First-principles data

| compound | space group | method | frequency of ⁹³Nb's highest NQR line [MHz] |
|---|---|---|---|
| Sc₂NbAlC | P4/mmm | r²SCAN+rVV10 | 39.58 |